We ran GGA-PBEsol on GaAlSb2 (R3m) and found that its longitudinal speed of sound in a polycrystal is 4.362 km/s, its transverse speed of sound in a polycrystal is 2.477 km/s and its elastic Debye temperature is 267.0 K.

When Ca4AsPF2 (#25) is calculated with GGA-PBEsol, the longitudinal speed of sound in a polycrystal is 5.796 km/s, the transverse speed of sound in a polycrystal is 3.297 km/s and the elastic Debye temperature is 393.9 K.

We ran GGA-PBEsol on MgB2Se3S (#8) and found that its longitudinal speed of sound in a polycrystal is 4.073 km/s, its transverse speed of sound in a polycrystal is 2.370 km/s and its elastic Debye temperature is 293.3 K.

We ran GGA-PBEsol on Zn2MgBeTe4 (#111) and found that its longitudinal speed of sound in a polycrystal is 3.911 km/s, its transverse speed of sound in a polycrystal is 2.076 km/s and its elastic Debye temperature is 228.4 K.

When Zn4Mg2S2Te3Se (#5) is calculated with GGA-PBEsol, the longitudinal speed of sound in a polycrystal is 4.249 km/s, the transverse speed of sound in a polycrystal is 2.176 km/s and the elastic Debye temperature is 247.6 K.

We ran GGA-PBEsol on Pt4CrHf (#47) (remark: not the ground state) and found that its longitudinal speed of sound in a polycrystal is 4.303 km/s, its transverse speed of sound in a polycrystal is 2.184 km/s and its elastic Debye temperature is 293.6 K.

We ran GGA-PBEsol on ZnTaHf (#46) and found that its longitudinal speed of sound in a polycrystal is 4.221 km/s, its transverse speed of sound in a polycrystal is 2.215 km/s and its elastic Debye temperature is 284.9 K.

We ran PET-OMat-S+D3(BJ) (machine-learned potential) on GaIn3AsPSb2 (#8) and found that its longitudinal speed of sound in a polycrystal is 3.917 km/s, its transverse speed of sound in a polycrystal is 2.140 km/s and its elastic Debye temperature is 230.4 K.

We ran GGA-PBEsol on Sn2BeMgP2As2 (#1) and found that its longitudinal speed of sound in a polycrystal is 4.966 km/s, its transverse speed of sound in a polycrystal is 2.735 km/s and its elastic Debye temperature is 318.0 K.

When Rh2FeTa (#123) is calculated with GGA-PBEsol, the longitudinal speed of sound in a polycrystal is 5.575 km/s, the transverse speed of sound in a polycrystal is 3.149 km/s and the elastic Debye temperature is 436.2 K.

When Mn4Zn3GaSi4 (Amm2) is calculated with GGA-PBEsol, the longitudinal speed of sound in a polycrystal is 6.054 km/s, the transverse speed of sound in a polycrystal is 3.257 km/s and the elastic Debye temperature is 455.5 K.

When WNb3 (#225) is calculated with PET-MAD-S 1.6 (machine-learned potential), the longitudinal speed of sound in a polycrystal is 4.034 km/s, the transverse speed of sound in a polycrystal is 1.623 km/s and the elastic Debye temperature is 210.6 K.

We ran WC on InCu4La (#216) and found that its longitudinal speed of sound in a polycrystal is 4.300 km/s, its transverse speed of sound in a polycrystal is 2.167 km/s and its elastic Debye temperature is 285.0 K.

We ran SOGGA on Al4NP3 (#8) and found that its longitudinal speed of sound in a polycrystal is 8.105 km/s, its transverse speed of sound in a polycrystal is 4.413 km/s and its elastic Debye temperature is 566.5 K.

When InZnLaMg (#216) is calculated with GGA-PBEsol, the longitudinal speed of sound in a polycrystal is 3.730 km/s, the transverse speed of sound in a polycrystal is 1.905 km/s and the elastic Debye temperature is 221.3 K.

We ran GGA-PBEsol on Zn7SeS5Te (Cm) and found that its longitudinal speed of sound in a polycrystal is 4.909 km/s, its transverse speed of sound in a polycrystal is 2.601 km/s and its elastic Debye temperature is 315.0 K.